Calculated properties

Task: estimate the HSE06 hybrid DFT result for CaCsBr$_3$ in Cmcm, No. 63.
Answer: lattice constant a 4.378 Å, lattice constant b 15.21 Å, lattice constant c 11.14 Å, density 3.697 g/cm³, mean distance to the nearest neighbour 3.065 Å and shortest distance between two atoms 2.899 Å
Experiment gives CaCsBr3 (Pm-3m) a density of 3.72 g/cm³ (Eu2+-doped).

Task: estimate the r2SCAN meta-GGA result for the (110) RuV$_3$ surface in Fm$\bar{3}$m, No. 225 (4.2 Å film) (remark: doubtful).
Answer: density of states within about 0.2 eV of the Fermi level 0.951 states/eV per atom

Task: estimate the SG4 result for the (001) Pt$_2$La$_5$ surface in C2/c, No. 15 (3.6 Å film) (remark: doubtful: it includes the strain energy of another functional's geometry).
Answer: surface energy 1.04 J/m2

Q: What does HSE06 hybrid DFT give for a neutral Al vacancy defect (5-fold site) in Al$_6$PtSr in P4/mmm, No. 123 (32-atom cell, from the pure elements) (remark: doubtful: it includes the strain energy of another functional's geometry)?
A: The defect formation energy is 1.35 eV.

Q: What does r2SCAN+SOC give for Ag$_3$CaSr$_2$ in P$\bar{3}$m1, No. 164?
A: The density of states within about 0.4 eV of the Fermi level is 0.685 states/eV per atom.

Q: What does DFT (PBEsol) give for the (11$\bar{2}$0) ZnCd$_2$SSe$_2$ surface in P3m1, No. 156 (10.3 Å film)?
A: The electron affinity is 4.29 eV.

Task: estimate the DFT (PBEsol) result for GaCrAg$_2$F$_8$ in Cmmm, No. 65.
Answer: net moment 0.25 μB/atom

Q: What does r2SCAN+D3(BJ)-ATM give for the (100) AuScBa surface in P4/nmm, No. 129 (9.6 Å film)?
A: The work function is 2.47 eV.

Q: What does HSE06 hybrid DFT give for a Br dopant on an I site (site 2 of 4) in MoI$_3$ in Pmmn, No. 59 (1 in 24)?
A: The calculated widest gap near the Fermi level is 2.534 eV, the calculated gap between filled and empty levels is 2.534 eV, the net spin moment of the cell is 0.000 μB and the largest spin moment on one atom is 2.323 μB.

Task: estimate the r2SCAN+D3(BJ)-ATM result for a sheet of TaZr$_3$S$_8$ in R$\bar{3}$m, No. 166 (2 layers).
Answer: density of states within about 0.2 eV of the Fermi level 0.363 states/eV per atom

Task: estimate the SOGGA result for a neutral P vacancy defect (site 1 of 2) in CaNa$_2$P$_2$O$_7$ in P$\bar{1}$, No. 2 (48-atom cell, from the pure elements) (remark: doubtful: it includes the strain energy of another functional's geometry).
Answer: defect formation energy 15.22 eV

Task: estimate the r2SCAN meta-GGA result for the (100) NiPd$_2$F$_8$ surface in C2/m, No. 12 (4.5 Å film) (remark: not the ground state).
Answer: surface energy 0.85 J/m2

Q: What does B3LYP give for a neutral Sc vacancy defect (4-fold site) in Sc$_2$Ba$_2$O$_5$ in Ima2, No. 46 (36-atom cell)?
A: The calculated widest gap near the Fermi level is 2.971 eV, the net spin moment of the cell is 3 μB and the largest spin moment on one atom is 0.705 μB.

Q: What does r2SCAN meta-GGA give for ZnMg$_4$Sr in Pmma, No. 51?
A: The lattice constant a is 8.761 Å, the lattice constant b is 4.446 Å and the lattice constant c is 7.877 Å.

Q: What does r2SCAN+rVV10 give for GeSb$_4$Se$_4$ in P$\bar{3}$m1, No. 164?
A: The lattice constant a is 4.079 Å and the lattice constant c is 16.93 Å.

Q: What does EAM (force field) give for the (100) AuPd$_2$Zr surface in I4/mmm, No. 139 (8.1 Å film)?
A: The surface energy is 1.46 J/m2.